DFT results

## Y0.66Ti0.23Si0.11O1.67 glass
r2SCAN+rVV10 results
remark: a learned potential made the glass
volumetric mass density: 4.698 g/cm³
elastic modulus: 109.336 GPa
mean coordination of the cations: 6.060
average distance between bonded atoms: 2.180 Å
energy of formation ΔE_f: -3.657 eV atom⁻¹

## amorphous Zr36Ta33Si31 oxide
r2SCAN results
remark: a learned potential made the glass
static relative permittivity: 13.192

## Ta0.84Zr0.16O2.42 glass
r2SCAN+rVV10 results
remark: a learned potential made the glass
volumetric mass density: 7.304 g/cm³
elastic modulus: 95.232 GPa
mean coordination of the cations: 5.750
average distance between bonded atoms: 1.985 Å
energy of formation ΔE_f: -3.108 eV atom⁻¹

## O0.6Y0.4 glass, C_i
HSE06 results
remark: this method missed its lab check; a learned potential made the glass
std. dev. over sites, vertical level vs. VBM, +3 → +4: 0.63 eV
std. dev. over sites, vertical level vs. VBM, +3 → +2: 0.92 eV
std. dev. over sites, vertical level vs. VBM, +2 → +1: 0.29 eV
std. dev. over sites, vertical level vs. VBM, +1 → +2: 0.46 eV
std. dev. over sites, vertical level vs. VBM, 0 → +1: 0.32 eV
std. dev. over sites, vertical level vs. VBM, 0 → -1: 0.33 eV